Calculated properties

* unsupported (111) nanosheet comprising 5 cationic layers of m-ZrO2 (P21/c), under -1.5% biaxial strain, clean surfaces: r2SCAN+rVV10 (remark: this method missed its lab check) deviation of the cation interplanar spacing d_1,2 from its bulk value (planes indexed from the surface, averaged over the two film surfaces) 0.2 %, deviation of the cation interplanar spacing d_2,3 from its bulk value (planes indexed from the surface, averaged over the two film surfaces) 0.5 %
* vacuum-separated Hf0.5Zr0.5O2 (101) slab containing 8 cation planes and constructed from the non-centrosymmetric orthorhombic structure (space group Pca2_1), polar axis: c, ordering: alternate Hf and Zr planes, adsorbates per 37 Å²: 1 NH2⁻ on positive face, 1 H⁺ on negative face: r2SCAN+rVV10 (remark: not checked against measurements) expansion (+) or contraction (−) of the 1–2 cation layer spacing relative to bulk (numbering starts at the face the polarization points toward) -9.0 %, expansion (+) or contraction (−) of the 2–3 cation layer spacing relative to bulk (numbering starts at the face the polarization points toward) 2.3 %, expansion (+) or contraction (−) of the 3–4 cation layer spacing relative to bulk (numbering starts at the face the polarization points toward) 0.5 %, expansion (+) or contraction (−) of the 4–5 cation layer spacing relative to bulk (numbering starts at the face the polarization points toward) 0.1 %, expansion (+) or contraction (−) of the 5–6 cation layer spacing relative to bulk (numbering starts at the face the polarization points toward) -1.7 %, expansion (+) or contraction (−) of the 6–7 cation layer spacing relative to bulk (numbering starts at the face the polarization points toward) 4.9 %
* free-standing slab model of the (110) surface of polar orthorhombic Pmn2_1 HfO2 containing 5 cation layers, reference cell for hkl: 3.4 × 5.1 × 3.8 Å, adsorbate loading per face: 4 H2O per 47 Å²: r2SCAN+rVV10 (remark: not checked against measurements) deviation of the cation interplanar spacing d_1,2 from its bulk value (planes indexed from the surface, averaged over the two film surfaces) -0.6 %, deviation of the cation interplanar spacing d_2,3 from its bulk value (planes indexed from the surface, averaged over the two film surfaces) 0.1 %